Within r2SCAN+rVV10, AgCuTiTe3 (space group C2/m, No. 12) is found to have a m*_DOS (electrons) of 2.1 mₑ, an effective density of states at the conduction band edge at 300 K of 7.9e+19 per cm³, an energy separation to the next conduction band of 0.30 eV, a hole effective mass mh* of 0.42 mₑ, a density-of-states mass md* for holes of 1.3 mₑ and an effective valence band density of states (300 K) of 3.6e+19 per cm³.
CuTiPSe5 (space group P-1, No. 2) was studied in r2SCAN+rVV10, where its density-of-states mass md* for holes equals 4.6 mₑ, its effective valence band density of states (300 K) equals 2.5e+20 per cm³ and its splitting of the top two valence bands equals 0.00 eV.